First-principles data

- gaseous Si(CF3)Cl, name: chloro(trifluoromethyl)silicon: ωB97M-V//ωB97X-D3(BJ) change in the cation's energy on relaxing from the neutral's geometry -0.49 eV, change in the anion's energy on relaxing from the neutral's geometry -0.23 eV